GGA-PBEsol run on tetragonal PtTa2 in No. 139 finished: stiffness matrix element C44 = 84.29 GPa
GGA-PBEsol run on rhombohedral As2IrLiO6 in No. 146 finished: stiffness matrix element C44 = 21.81 GPa, maximum zone-centre phonon frequency ω_max of the modelled cell = 636.8 1/cm, Poisson's ratio νH in the Hill approximation = 0.143, speed of sound (longitudinal, polycrystalline) = 3.671 km s⁻¹, polycrystalline transverse sound velocity = 2.370 km s⁻¹, Debye temperature (elastic) = 339.6 K
SevenNet-l3i5 (machine-learned potential) run on YLuVAsO8 in I-4m2 finished: stiffness matrix element C44 = 50.35 GPa, maximum zone-centre phonon frequency ω_max of the modelled cell = 866.0 1/cm, Y2VAsO8–Lu2VAsO8 mixing energy (I-4m2 endmembers as reference) = 8.362 meV per atom, Poisson's ratio νH in the Hill approximation = 0.325, speed of sound (longitudinal, polycrystalline) = 6.061 km s⁻¹, polycrystalline transverse sound velocity = 3.088 km s⁻¹
PET-OMAD-S (machine-learned potential) run on Ag2ZnCl4 in I-4 finished: stiffness matrix element C44 = 5.49 GPa, Poisson's ratio νH in the Hill approximation = 0.325, speed of sound (longitudinal, polycrystalline) = 2.242 km s⁻¹, polycrystalline transverse sound velocity = 1.143 km s⁻¹, Debye temperature (elastic) = 130.5 K
GGA-PBEsol run on tetragonal CuGaHg2Te4 in No. 121 finished: stiffness matrix element C44 = 26.26 GPa, Poisson's ratio νH in the Hill approximation = 0.328, speed of sound (longitudinal, polycrystalline) = 3.206 km s⁻¹, polycrystalline transverse sound velocity = 1.620 km s⁻¹, Debye temperature (elastic) = 173.2 K
r²SCAN run on CrCu4In in F-43m finished: stiffness matrix element C44 = 59.09 GPa, largest atomic spin magnetic moment = 3.864 μB, Poisson's ratio νH in the Hill approximation = 0.328, speed of sound (longitudinal, polycrystalline) = 4.768 km s⁻¹, polycrystalline transverse sound velocity = 2.415 km s⁻¹, Debye temperature (elastic) = 336.5 K
GFN1-xTB (tight binding) run on trigonal Al2BiGa2P3 in No. 156 finished: stiffness matrix element C44 = 18.43 GPa, Poisson's ratio νH in the Hill approximation = 0.314, speed of sound (longitudinal, polycrystalline) = 4.626 km s⁻¹, polycrystalline transverse sound velocity = 2.408 km s⁻¹, Debye temperature (elastic) = 274.1 K
SevenNet-0+D3(BJ) (machine-learned potential) run on trigonal S5SeSnZr2 in No. 156 finished: stiffness matrix element C44 = 13.14 GPa, Poisson's ratio νH in the Hill approximation = 0.279
PET-OMat-S+D3(BJ) (machine-learned potential) run on trigonal CdSe2TeZn2 in No. 156 finished: stiffness matrix element C44 = 15.15 GPa, Poisson's ratio νH in the Hill approximation = 0.336, speed of sound (longitudinal, polycrystalline) = 3.681 km s⁻¹, polycrystalline transverse sound velocity = 1.831 km s⁻¹, Debye temperature (elastic) = 205.5 K
HSE run on cubic CoGeIrMn in No. 216 finished: stiffness matrix element C44 = 106.6 GPa, largest atomic spin magnetic moment = 3.872 μB, Poisson's ratio νH in the Hill approximation = 0.317, speed of sound (longitudinal, polycrystalline) = 4.875 km s⁻¹, polycrystalline transverse sound velocity = 2.524 km s⁻¹, Debye temperature (elastic) = 355.3 K
PET-OMat-S (machine-learned potential) run on hexagonal AlGaIn2O6 in No. 187 finished: stiffness matrix element C44 = 97.08 GPa, Poisson's ratio νH in the Hill approximation = 0.300, speed of sound (longitudinal, polycrystalline) = 6.821 km s⁻¹, polycrystalline transverse sound velocity = 3.645 km s⁻¹, Debye temperature (elastic) = 535.0 K
PET-OMat-S (machine-learned potential) run on NbMo6 in R-3m finished: stiffness matrix element C44 = 118.2 GPa, Poisson's ratio νH in the Hill approximation = 0.313, speed of sound (longitudinal, polycrystalline) = 6.155 km s⁻¹, polycrystalline transverse sound velocity = 3.212 km s⁻¹, Debye temperature (elastic) = 423.6 K
SevenNet-l3i5 (machine-learned potential) run on Sr2PbO4 in I4/mmm finished: stiffness matrix element C44 = 38.09 GPa, Poisson's ratio νH in the Hill approximation = 0.293, speed of sound (longitudinal, polycrystalline) = 4.998 km s⁻¹, polycrystalline transverse sound velocity = 2.702 km s⁻¹, Debye temperature (elastic) = 350.6 K
GGA-PBEsol run on rhombohedral La2MgO6Si in No. 148 finished: stiffness matrix element C44 = 85.94 GPa
PET-OMat-S (machine-learned potential) run on tetragonal CuMg5Y in No. 123 finished: stiffness matrix element C44 = 25.22 GPa, Poisson's ratio νH in the Hill approximation = 0.279
BEEF-vdW run on Li2MgHgN2 in R3m finished: stiffness matrix element C44 = 62.95 GPa, Poisson's ratio νH in the Hill approximation = 0.253, speed of sound (longitudinal, polycrystalline) = 4.941 km s⁻¹, polycrystalline transverse sound velocity = 2.841 km s⁻¹, Debye temperature (elastic) = 407.6 K
MACE-MPA-0 (machine-learned potential) run on tetragonal Au3PdZr2 in No. 99 finished: stiffness matrix element C44 = 64.42 GPa, Poisson's ratio νH in the Hill approximation = 0.360
PET-MAD-S 1.6 (machine-learned potential) run on Pb3SnSTe3 in R3m finished: stiffness matrix element C44 = 37.51 GPa, Poisson's ratio νH in the Hill approximation = 0.270, speed of sound (longitudinal, polycrystalline) = 3.122 km s⁻¹, polycrystalline transverse sound velocity = 1.752 km s⁻¹, Debye temperature (elastic) = 182.3 K
PET-OMat-S (machine-learned potential) run on hexagonal In2LaNi4Y in No. 187 finished: stiffness matrix element C44 = 34.77 GPa, Poisson's ratio νH in the Hill approximation = 0.318, speed of sound (longitudinal, polycrystalline) = 4.079 km s⁻¹, polycrystalline transverse sound velocity = 2.108 km s⁻¹, Debye temperature (elastic) = 264.2 K
PET-MAD-S 1.6 (machine-learned potential) run on rhombohedral Fr4P2Zn in No. 166 finished: stiffness matrix element C44 = 8.76 GPa, Poisson's ratio νH in the Hill approximation = 0.311, speed of sound (longitudinal, polycrystalline) = 2.184 km s⁻¹, polycrystalline transverse sound velocity = 1.143 km s⁻¹, Debye temperature (elastic) = 107.9 K
PET-OMat-S (machine-learned potential) run on Pt2ZnGa2 in P-3m1 finished: stiffness matrix element C44 = 47.18 GPa, Poisson's ratio νH in the Hill approximation = 0.345, speed of sound (longitudinal, polycrystalline) = 4.017 km s⁻¹, polycrystalline transverse sound velocity = 1.955 km s⁻¹, Debye temperature (elastic) = 255.6 K
GGA-PBEsol run on half-Heusler AsIrTi in No. 216 finished: stiffness matrix element C44 = 81.67 GPa, Poisson's ratio νH in the Hill approximation = 0.341, speed of sound (longitudinal, polycrystalline) = 5.163 km s⁻¹, polycrystalline transverse sound velocity = 2.536 km s⁻¹, Debye temperature (elastic) = 330.4 K
optPBE-vdW run on Cd2SnS2Se in P3m1 finished: stiffness matrix element C44 = 28.35 GPa, Poisson's ratio νH in the Hill approximation = 0.312, speed of sound (longitudinal, polycrystalline) = 4.076 km s⁻¹, polycrystalline transverse sound velocity = 2.131 km s⁻¹, Debye temperature (elastic) = 247.9 K
PET-OMat-S (machine-learned potential) run on Ta3Ti3Ge2Si in P-62m finished: stiffness matrix element C44 = 106.3 GPa, Poisson's ratio νH in the Hill approximation = 0.276, speed of sound (longitudinal, polycrystalline) = 5.417 km s⁻¹, polycrystalline transverse sound velocity = 3.015 km s⁻¹, Debye temperature (elastic) = 394.8 K
GGA-PBEsol run on cubic GeIrMgSc in No. 216 finished: stiffness matrix element C44 = 87.43 GPa, Poisson's ratio νH in the Hill approximation = 0.391
PET-OMAD-S (machine-learned potential) run on tetragonal InO4P in No. 141 finished: stiffness matrix element C44 = 67.92 GPa, maximum zone-centre phonon frequency ω_max of the modelled cell = 1029 1/cm, Poisson's ratio νH in the Hill approximation = 0.317, speed of sound (longitudinal, polycrystalline) = 6.657 km s⁻¹, polycrystalline transverse sound velocity = 3.449 km s⁻¹, Debye temperature (elastic) = 515.6 K
PET-OMAD-S (machine-learned potential) run on tetragonal GaPt2SbZr2 in No. 122 finished: stiffness matrix element C44 = 72.85 GPa, Poisson's ratio νH in the Hill approximation = 0.308, speed of sound (longitudinal, polycrystalline) = 4.666 km s⁻¹, polycrystalline transverse sound velocity = 2.460 km s⁻¹, Debye temperature (elastic) = 300.2 K
GGA-PBEsol run on GaAl4PSb4 in R3m finished: stiffness matrix element C44 = 27.56 GPa, Poisson's ratio νH in the Hill approximation = 0.269, Vickers hardness (empirical model) = 4.736 GPa, speed of sound (longitudinal, polycrystalline) = 4.835 km s⁻¹, polycrystalline transverse sound velocity = 2.716 km s⁻¹, Debye temperature (elastic) = 299.3 K
SevenNet-0 (machine-learned potential) run on rhombohedral BiLiSn in No. 166 finished: stiffness matrix element C44 = 10.30 GPa, Poisson's ratio νH in the Hill approximation = 0.376, speed of sound (longitudinal, polycrystalline) = 2.575 km s⁻¹, polycrystalline transverse sound velocity = 1.149 km s⁻¹, Debye temperature (elastic) = 126.3 K
SevenNet-0 (machine-learned potential) run on CsRb2AsF6 in R3 finished: stiffness matrix element C44 = 11.87 GPa, Poisson's ratio νH in the Hill approximation = 0.350, speed of sound (longitudinal, polycrystalline) = 3.111 km s⁻¹, polycrystalline transverse sound velocity = 1.492 km s⁻¹, Debye temperature (elastic) = 179.2 K
PET-OMat-S (machine-learned potential) run on hexagonal AuBCa in No. 187 finished: stiffness matrix element C44 = 38.59 GPa, Poisson's ratio νH in the Hill approximation = 0.346, speed of sound (longitudinal, polycrystalline) = 3.996 km s⁻¹, polycrystalline transverse sound velocity = 1.937 km s⁻¹, Debye temperature (elastic) = 246.1 K
PET-OMAD-S (machine-learned potential) run on trigonal Pd2ScZn2 in No. 164 (remark: doubtful: the cell is unstable against strain in DFT) finished: stiffness matrix element C44 = 0.98 GPa, Poisson's ratio νH in the Hill approximation = 0.433